Simulation summary

[HSE06 with r²SCAN's spin-orbit shift] 1L-CH/1L-Bi2Te2Se: calculated band gap of CH = 4.32 eV
[r²SCAN+rVV10] Pnma GeS(100) on R-3c Cr2O3(0001): interface separation energy = 0.750 J m-2, shortest interatomic distance across the interface = 2.01 Å, dipole potential step across the interface = 0.454 eV
[r²SCAN+rVV10] tungsten (111) [Im-3m]/orthorhombic antimony selenide (100) interface: shortest interatomic distance across the interface = 2.47 Å, dipole potential step across the interface = -0.881 eV
[r²SCAN+rVV10] cubic ceria (111)/hexagonal gallium nitride (0001)A interface: interface separation energy = 1.93 J m-2, shortest interatomic distance across the interface = 1.89 Å, dipole potential step across the interface = -0.832 eV
[r²SCAN+rVV10] cubic lithium (100)/cubic SrPd2 (100) interface: interface separation energy = 1.94 J m-2, shortest interatomic distance across the interface = 2.37 Å, Φ(Li) − Φ(SrPd2) = -0.840 eV
[r²SCAN+rVV10] tetragonal Hf2Ge (211)/rhombohedral RbYS2 (0001) interface (remark: this method failed a lab check: work of separation): interface separation energy = 0.290 J m-2
[r²SCAN+rVV10] tantalum nitride (10-10) [P-6m2]/hexagonal CaAgP (10-10) interface (remark: this method failed a lab check: work of separation): interface separation energy = 1.42 J m-2
[r²SCAN+rVV10] Pnnm FeAs2(010) on C2/m In2Si2O7(110): interface separation energy = 0.681 J m-2, shortest interatomic distance across the interface = 1.85 Å, dipole potential step across the interface = -0.162 eV
[r²SCAN+rVV10] orthorhombic dicobalt silicide (100)/hexagonal lutetium (0001) interface, lattice match 2: interface separation energy = 4.66 J m-2, shortest interatomic distance across the interface = 2.31 Å, Φ(Co2Si) − Φ(Lu) = 0.460 eV
[HSE06 + spin-orbit coupling] Al0.1875Ga0.8125N/Al0.25Ga0.75N, pseudomorphic on Al0.1875Ga0.8125N(10−10): conduction band lineup (Al0.25Ga0.75N measured from Al0.1875Ga0.8125N) = 0.0649 eV, calculated band gap of Al0.1875Ga0.8125N = 3.62 eV, calculated band gap of Al0.25Ga0.75N = 3.74 eV
[r2SCAN] Y4Ti3SnO14 (space group R-3m): average volume per atom = 12.0 Å³/atom
[r²SCAN+rVV10 with HSE06 band edges] tetragonal TaNi2 (001) on a tetragonal copper indium sulfide (110) substrate (remark: this method failed a lab check: a barrier's change between two metals on one substrate): Ec − EF at the interface = -0.0967 eV, EF − Ev at the interface = 1.29 eV
[a dielectric-dependent hybrid + spin-orbit coupling] Na0.5Ag0.5TaO3/La0.5Bi0.5Ga0.75Sc0.25O3, pseudomorphic on AgNbO3(001) (remark: this method failed a lab check: barrier for electrons): conduction band lineup (La0.5Bi0.5Ga0.75Sc0.25O3 measured from Na0.5Ag0.5TaO3) = 0.427 eV
[r²SCAN with HSE06 band edges] Lu3Si5/CdZnTe2 (001) interface (remark: this method failed a lab check: a barrier's change between two contacts on one III–V crystal; this method failed a lab check: a barrier's change between two nitrides or other such compounds on Si or Ge): Ec − EF at the interface = 0.637 eV, EF − Ev at the interface = 0.840 eV
[r²SCAN+rVV10] orthorhombic Pd3Te2 (010)/cubic HoMg (110) interface: interface separation energy = 3.03 J m-2, shortest interatomic distance across the interface = 2.63 Å, Φ(Pd3Te2) − Φ(HoMg) = 1.23 eV
[HSE06 with r²SCAN's spin-orbit shift] 1L-CH/1L-In2Se3-tet: calculated band gap of In2Se3-tet = 1.50 eV, calculated band gap of CH = 4.32 eV